Calculated properties

Fe₂Co₇Ni₃ [Cm, no. 8] by EAM (force field) → arithmetic mean of the Voigt and Reuss shear moduli 61.69 GPa, Hill Young's modulus E_H 165.0 GPa, Poisson's ratio ν_H in the Hill approximation 0.338, longitudinal wave velocity of the polycrystalline aggregate 5.376 km/s, polycrystalline shear wave velocity 2.662 km/s, Debye temperature derived from elastic moduli 398.4 K
WNi₃ [P2₁/m, no. 11] by MACE-MPA-0 (machine-learned potential) → arithmetic mean of the Voigt and Reuss shear moduli 102.8 GPa, Hill Young's modulus E_H 270.3 GPa, Poisson's ratio ν_H in the Hill approximation 0.314, longitudinal wave velocity of the polycrystalline aggregate 5.521 km/s, polycrystalline shear wave velocity 2.876 km/s, Debye temperature derived from elastic moduli 418.3 K